Computed values

r2SCAN+D3(BJ) gives H incorporated on the O sublattice (site 1 of 3) in monoclinic K2S2O5 (space group P21/m) (substitution level 1/20) a net spin moment of the cell of 1 μB and a largest spin moment on one atom of 0.166 μB. DFT-PBEsol gives a neutral Sb monovacancy (site 3 of 4) in monoclinic FeNiSb6 (space group C2/m) (cell size N_atoms = 32) a computed gap between filled and empty levels of 0.000 eV. HISS gives orthorhombic AgCuAu2Sn2(110) (space group Cmme) (5.3 Å thick film) (remark: doubtful: it includes the strain energy of another functional's geometry) a surface energy of 0.62 J/m². PBEsol+SOC gives the (10-10) surface of Be2Re (space group P63/mmc) (11.3 Å film) a computed band gap of 0.00 eV.